* Au7ZnAl2 (I4/mmm), (103) surface: r2SCAN work function 4.79 eV
* rhombohedral Ga4CdSb4Se(11-20) surface (R3m, no. 160): r²SCAN+rVV10 ionisation energy 4.92 eV
* triclinic Ga2BaSiSe6 (P1, no. 1): HSE06 calculated lowest direct bandgap 3.29 eV, D_calc 4.76 g cm⁻³, E_hull (compound itself excluded from the hull) 16 meV/atom; vs observed: Ga2BaSiSe6 (trigonal, R3): band gap 2.88 eV, density 4.984 g/cm³ (X-ray density)
* cubic Ca3N2 (Ia-3, no. 206): HSE06 calculated lowest direct bandgap 2.09 eV; vs observed: band gap 1.55 eV (α, anti-bixbyite)